Ag3Sc2GeSe6 (C2/m) by r²SCAN -> computed band gap 0.00 eV
Cu2Pd3Y (P6/mmm, #191) by r²SCAN -> interband ε2 (0.5 eV) 34, interband ε2 (0.75 eV) 44, interband ε2 (1 eV) 40, interband ε2 (1.25 eV) 35, interband ε2 (1.5 eV) 26, interband ε2 (2 eV) 23
As2Sb3 (R-3m, #166) by r2SCAN+rVV10 -> electrons per atom (filled shells, As 4p) 3.4, band centre from the Fermi level (filled shells, As 4p) -3.55 eV
trigonal F6GeRb2 by r²SCAN -> electrons per atom (filled shells, F 2p) 5.7, band centre from the valence band top (filled shells, F 2p) -1.24 eV
Ba2Ga3MgPt4 (P-4m2, #115) by r²SCAN -> width of hyperbolic range 0.00 eV, mean interband ε2 from 800 to 2500 nm 36
Ca3Ga4Rh2 (C2/m, #12) by r²SCAN -> plasma frequency 3.34 eV, rms Fermi velocity 4.92 ×10⁵ m/s, resistivity times mean free path 23.5 ×10⁻¹⁶ Ω m², lowest plasma frequency 1.86 eV, highest plasma frequency 4.29 eV, resistivity times mean free path along best axis 15.1 ×10⁻¹⁶ Ω m²
N4Na2PaTa (P2/m, #10) by r²SCAN -> energy above hull 53 meV/atom, cohesive energy 5.68 eV/atom, density 7.82 g/cm³, formation energy with spin-orbit coupling -1.234 eV/atom
AlGaTa (Cmcm, #63) by r²SCAN -> states at the Fermi level 0.28 per eV per atom
Cl9Cs3Na2Np (P-3m1, #164) by r2SCAN+U -> magnetic moment 0.20 μB/atom
Ba2HgNpS6 (P21/c, #14) by r2SCAN+rVV10 -> volume 26.7 Å³/atom
OTi2Zr (Cmmm, #65) by r²SCAN -> plasma frequency 3.62 eV, rms Fermi velocity 3.62 ×10⁵ m/s, resistivity times mean free path 14.8 ×10⁻¹⁶ Ω m², lowest plasma frequency 3.24 eV, highest plasma frequency 4.04 eV, resistivity times mean free path along best axis 11.2 ×10⁻¹⁶ Ω m²
S8Sc6Y (Fm-3m, #225) by r²SCAN -> volume 19.1 Å³/atom
SnTa2Ti (P4/mmm, #123) by r²SCAN -> wavelength (dip in reflectance) 510 nm, reflectance (dip in reflectance) 51 %
HfNp2S6Tl2 (C2/m, #12) by r2SCAN+rVV10 -> hole mass (along b) 5.7 m_e, hole mass (along a) 6.3 m_e
Ca3IrZn (P21/c), 193Ir Mössbauer spectrum by r²SCAN -> isomer shift against Ir metal (Ir) 1.87 mm/s
LaMnF7 (P21/c) by r2SCAN+U -> formation energy -3.42 eV/atom
Bi2FLa2OS4 (P-4m2, #115) by r²SCAN -> width of hyperbolic range 1.46 eV, mean interband ε2 from 800 to 2500 nm 7.1
GaIr2Nb (P4/mmm, #123) by r²SCAN -> mean interband ε2 from 800 to 2500 nm 10
Br6Cs2NaNi (P-3m1, #164) by r2SCAN+U+rVV10 -> mean Bader basin volume (Cs) 37.9 Å³, mean Bader basin volume (Na) 8.6 Å³, mean Bader basin volume (Ni) 10.9 Å³, mean Bader basin volume (Br) 36.3 Å³
BaPtIn2Sn (I4mm) by r²SCAN -> interband ε2 (0.5 eV) 33, interband ε2 (0.75 eV) 26, interband ε2 (1 eV) 20, interband ε2 (1.25 eV) 20, interband ε2 (1.5 eV) 20, interband ε2 (2 eV) 19
CH5BN2S (Pnma) by r2SCAN+rVV10 -> hole mass (along b) 1.8 m_e, hole mass (along c) 4.4 m_e, hole mass (along a) 7.9 m_e
C13H20BrNO4 (P-1, #2) by r2SCAN+rVV10 -> electrons per atom (filled shells, C 2p) 2.8, band centre from the valence band top (filled shells, C 2p) -4.56 eV, electrons per atom (filled shells, H 1s) 0.7, band centre from the valence band top (filled shells, H 1s) -5.12 eV, electrons per atom (filled shells, O 2p) 4.6, band centre from the valence band top (filled shells, O 2p) -3.18 eV
C8H7CoN3O2S2 (P-1, #2) by r2SCAN+rVV10 -> hole mass (along [1−10]) 1.8 m_e
Ni3Zn2Sn2 (R3m) by r²SCAN -> electrons per atom (filled shells, Ni 3d) 9.0, band centre from the Fermi level (filled shells, Ni 3d) -2.11 eV, electrons per atom (filled shells, Zn 3d) 10, band centre from the Fermi level (filled shells, Zn 3d) -7.71 eV, electrons per atom (filled shells, Sn 5s) 1.5, band centre from the Fermi level (filled shells, Sn 5s) -8.40 eV